Calculated properties

When LaAgO2 [R-3m] is calculated with r2SCANh, the calculated band-gap energy is 4.05 eV.
When Cs₄TiSiAs₄ [I222] (temperature: 300) is calculated with DFT (r2SCAN), the κ_ph ∥ c (300 K, BTE, r2SCAN) is 1.32 W/mK.